| Compound | System | Method | Remark | Result |
|---|---|---|---|---|
| the reaction SiCl2I2* → SiCl2I* + I* on Si-terminated C49-TiSi2(021) (axes a < c < b) | - | harmonic transition-state theory on RPBE//rev-vdW-DF2 | the reactant is unbound in this method, so this means little | 200 °C forward rate constant, log10(k/s⁻¹) 11.9; 300 °C forward rate constant, log10(k/s⁻¹) 12.0; 400 °C forward rate constant, log10(k/s⁻¹) 12.0 |
| HCl(ads) → Cl(ads) + H(ads) over Ir(111) at 5.8 nm⁻² CO precoverage | 1.03 nm² cell | harmonic transition-state theory on optB88-vdW//rev-vdW-DF2 | the same calculation in rev-vdW-DF2 missed its lab check on clean surfaces' barriers | 200 °C forward rate constant, log10(k/s⁻¹) 10.9; 300 °C forward rate constant, log10(k/s⁻¹) 11.0; 400 °C forward rate constant, log10(k/s⁻¹) 11.0; lg(k_rev/s⁻¹) at 300 °C, site-normalised, unit coverages 5.1 |